Computed values

r²SCAN predicts that As₂Sc₇Te₂ (Imm2) (remark: metallic, and in good metals electrons carry most of the heat) has a Pugh ratio (K/G) of 1.71, a longitudinal sound velocity of 5.35 km s⁻¹, a sound velocity v_T (shear mode) of 3.06 km s⁻¹, a Debye-averaged speed of sound of 3.40 km s⁻¹, a Debye temperature T_D of 361 K and a minimum lattice thermal conductivity of 0.81 W/(m K). r2SCAN+U predicts that CaF₄Ni (C2/c) has a Pugh ratio (K/G) of 2.13, a longitudinal sound velocity of 5.99 km s⁻¹, a sound velocity v_T (shear mode) of 3.22 km s⁻¹, a Debye-averaged speed of sound of 3.60 km s⁻¹, a Debye temperature T_D of 462 K and a minimum lattice thermal conductivity of 1.3 W/(m K). r2SCAN+rVV10 gives CrPSe₄ (C2/m) a Pugh ratio (K/G) of 1.58, a longitudinal sound velocity of 3.43 km s⁻¹, a sound velocity v_T (shear mode) of 2.01 km s⁻¹, a Debye-averaged speed of sound of 2.23 km s⁻¹, a Debye temperature T_D of 232 K and a minimum lattice thermal conductivity of 0.51 W/(m K). r²SCAN gives Sr5Ge2Sb (I4/mcm) a Pugh ratio (K/G) of 1.32, a longitudinal sound velocity of 4.00 km s⁻¹, a sound velocity v_T (shear mode) of 2.46 km s⁻¹, a Debye-averaged speed of sound of 2.71 km s⁻¹, a Debye temperature T_D of 250 K and a minimum lattice thermal conductivity of 0.48 W/(m K). r²SCAN predicts that In₄PdY₅ (P4/mmm) (remark: metallic, and in good metals electrons carry most of the heat) has a Pugh ratio (K/G) of 2.33, a longitudinal sound velocity of 3.99 km s⁻¹, a sound velocity v_T (shear mode) of 2.08 km s⁻¹, a Debye-averaged speed of sound of 2.33 km s⁻¹, a Debye temperature T_D of 236 K and a minimum lattice thermal conductivity of 0.52 W/(m K). r2SCAN+rVV10 predicts that C14H14CdO8 (P-1) has a Pugh ratio (K/G) of 2.55, a longitudinal sound velocity of 4.19 km s⁻¹, a sound velocity v_T (shear mode) of 2.13 km s⁻¹, a Debye-averaged speed of sound of 2.38 km s⁻¹, a Debye temperature T_D of 339 K and a minimum lattice thermal conductivity of 1.1 W/(m K). r²SCAN gives V4Ga5Al (P4/m) (remark: metallic, and in good metals electrons carry most of the heat) a Pugh ratio (K/G) of 1.61, a longitudinal sound velocity of 5.78 km s⁻¹, a sound velocity v_T (shear mode) of 3.37 km s⁻¹, a Debye-averaged speed of sound of 3.74 km s⁻¹, a Debye temperature T_D of 458 K and a minimum lattice thermal conductivity of 1.2 W/(m K). r²SCAN predicts that CuMg₃S₈Sn₂ (Imm2) has a Pugh ratio (K/G) of 3.07, a longitudinal sound velocity of 5.27 km s⁻¹, a sound velocity v_T (shear mode) of 2.51 km s⁻¹, a Debye-averaged speed of sound of 2.82 km s⁻¹, a Debye temperature T_D of 306 K and a minimum lattice thermal conductivity of 0.76 W/(m K). r²SCAN predicts that Al₂La₆Rh (P6̄2m) (remark: metallic, and in good metals electrons carry most of the heat) has a Pugh ratio (K/G) of 2.09, a longitudinal sound velocity of 3.11 km s⁻¹, a sound velocity v_T (shear mode) of 1.68 km s⁻¹, a Debye-averaged speed of sound of 1.88 km s⁻¹, a Debye temperature T_D of 179 K and a minimum lattice thermal conductivity of 0.37 W/(m K). r²SCAN predicts that B₁₀Ca₂Ir (Pbam) (remark: metallic, and in good metals electrons carry most of the heat) has a Pugh ratio (K/G) of 1.47, a longitudinal sound velocity of 8.44 km s⁻¹, a sound velocity v_T (shear mode) of 5.04 km s⁻¹, a Debye-averaged speed of sound of 5.58 km s⁻¹, a Debye temperature T_D of 758 K and a minimum lattice thermal conductivity of 2.1 W/(m K). r²SCAN gives BaLaAl4 (F-43m) (remark: metallic, and in good metals electrons carry most of the heat) a Pugh ratio (K/G) of 1.41, a longitudinal sound velocity of 4.94 km s⁻¹, a sound velocity v_T (shear mode) of 2.98 km s⁻¹, a Debye-averaged speed of sound of 3.30 km s⁻¹, a Debye temperature T_D of 342 K and a minimum lattice thermal conductivity of 0.74 W/(m K). r²SCAN gives MgTi₄Zn₅ (P4/mmm) (remark: metallic, and in good metals electrons carry most of the heat) a Pugh ratio (K/G) of 1.62, a longitudinal sound velocity of 5.66 km s⁻¹, a sound velocity v_T (shear mode) of 3.29 km s⁻¹, a Debye-averaged speed of sound of 3.65 km s⁻¹, a Debye temperature T_D of 435 K and a minimum lattice thermal conductivity of 1.1 W/(m K).